Simulation summary

(2×1)-reconstructed Si(100) surface with each dimer atom capped by a single H, band of the antisymmetric deformation of CH3 bonded to Al (4 modes per cell) at the reacting site after the step Si-H* + AlMe3 → Si-AlMe2* + CH4, simulation cell of 1.2 nm² by rev-vdW-DF2 (remark: not checked against measurements; the product may have lower forms) → I_IR per cell (E ⊥ surface) 4.6 km/mol
a-SiO2 terminated by OH at an areal density of 4.1 nm⁻², band of the O-H stretch of OH bonded to Si (one mode per cell) at the reacting site after the step O-H* + (O)2HfCl2* → (O)3HfCl* + HCl (earlier: HfCl4 binds at O-H and loses Cl as HCl, then the grafted group loses Cl as HCl to another O-H), simulation cell of 1.5 nm² by GGA-PBEsol (remark: not checked against measurements; one small patch, and a learned potential made the glass; the product may have lower forms) → I_IR per cell (E ⊥ surface) 42 km/mol
β-Si3N4(0001) with 6.0 F and 6.0 NH per nm², band of the bend of NH bonded to two Si (mixed with the antisymmetric Si-N stretch of NH bonded to two Si; 9 modes per cell), 1.5 nm² cell by GGA-PBEsol (remark: not checked against measurements) → I_IR per cell (E ⊥ surface) 170 km/mol
hydroxylated monoclinic HfO2(001), with 7.6 bridging OH per nm², band of the bend of OH bonded to two Hf (the highest in wavenumber of 3 such; one mode per cell) at the reacting site after the step O-H* + SiMe3(NMe2) → O-SiMe3* + HNMe2, 1.1 nm² cell by rev-vdW-DF2 (remark: not checked against measurements; the product may have lower forms) → I_IR per cell (E ⊥ surface) 0.2 km/mol
hydroxylated monoclinic ZrO2(-111), with 4.5 bridging OH per nm², band of the O-H stretch of OH bonded to two Zr (the lower in wavenumber of 2 such; one mode per cell) at the reacting site after the step O-H* + MoO2Cl2 → O-MoO2Cl* + HCl, 1.3 nm² cell by rev-vdW-DF2 (remark: not checked against measurements; the product may have lower forms) → I_IR per cell (E ⊥ surface) 10 km/mol
OH-terminated α-Al2O3(0001) with 15.3 bridging OH nm⁻², band of the bend of OH bonded to two Al (the 2nd highest in wavenumber of 3 such; 2 modes per cell) at the reacting site before the step O-H* + HfI4 → O-HfI3* + HI, simulation cell of 1.4 nm² by GGA-PBEsol (remark: not checked against measurements; less sure, as it couples to atoms that were held) → I_IR per cell (E ⊥ surface) 5.1 km/mol
hydroxylated β-Ga2O3(010), with 5.8 terminal OH and 5.8 bridging OH per nm², band of the bend of OH bonded to two Ga (mixed with the bend of OH bonded to Ga; the 5th highest in wavenumber of 6 such; 5 modes per cell), 1.4 nm² cell by GGA-PBEsol (remark: not checked against measurements; rough, from few k-points) → infrared band strength per cell, summed over the two in-plane axes 580 km/mol
Ge(100)-(2×1), with one H on each dimer atom, band of the rock of CH3 bonded to N (mixed with the N-C stretch of CH2 bonded to C and N; the higher in wavenumber of 2 such; 3 modes per cell) at the reacting site after the step Ge-H* + Hf(NEtMe)4 → Ge-Hf(NEtMe)3* + HNEtMe, 1.3 nm² cell by GGA-PBEsol (remark: not checked against measurements; the product may have lower forms) → I_IR per cell (E ⊥ surface) 30 km/mol